Simulation summary

| Compound | Space group | Theory | Result |
|---|---|---|---|
| SnC<sub>2</sub>N<sub>2</sub>S<sub>2</sub> | P-1 | r2SCAN+rVV10 | lowest zone-centre optic mode frequency (negative when imaginary) 41.01 cm⁻¹ |
| Co<sub>4</sub>Pt<sub>2</sub>Ni<sub>2</sub>Al<sub>3</sub>Si | Fmm2 | PET-OMat-S (machine-learned potential) | formation energy per atom -0.2 eV atom⁻¹ |